| formula | symmetry | system | method | remark | result |
|---|---|---|---|---|---|
| Sr$_{2}$Ag$_{4}$Te$_{3}$S | Amm2 | - | DFT (LDA) | - | hole effective mass (harmonic mean over directions) 0.501 mₑ |
| delafossite LaCuO$_{2}$ | R$\bar{3}$m | Ti$_\text{Cu}$ defect, 1 in 8 | r2SCAN+rVV10 | - | total spin magnetic moment of the cell 3 Bohr magnetons |
| Sc$_{4}$CSn$_{2}$ | I4/mmm | Si$_\text{C}$ defect, 1 in 5 | DFT-PBEsol | - | energy of substitution 2.31 eV |
| LiSn3BiTe5 | R3m | - | DFT-PBEsol | - | G$_{VRH}$ 21.23 GPa; E$_{VRH}$ 53.72 GPa; elastic stiffness c11 70.77 GPa; elastic stiffness c12 22.48 GPa; elastic stiffness c13 26.49 GPa |
| WRh$_{6}$Sn | P4/mmm | V$_\text{W}^{0}$ defect, 32-atom cell, from the pure elements | PET-MAD-S 1.6 (machine-learned potential) | - | E$_{form}$ 3.61 eV |
| SrZrPI | R3m | - | DFT-r2SCAN | - | a 4.101 angstrom; cell parameter along the c axis 22.75 angstrom; ρ$_{calc}$ 5.061 g/cm³; average nearest-neighbour interatomic distance 2.847 angstrom; closest atom–atom distance 2.596 angstrom |
| HgPbTe$_{2}$ | P4/mmm | - | DFT-r2SCAN | - | theoretical band gap E$_{g}$ 0.00 eV |
| Zr$_{2}$NbAg | P4/mmm | (110)-oriented surface, 4.8 Å film | DFT-HSE06 | doubtful: it includes the strain energy of another functional's geometry | surface energy per unit area 1.67 J m-2 |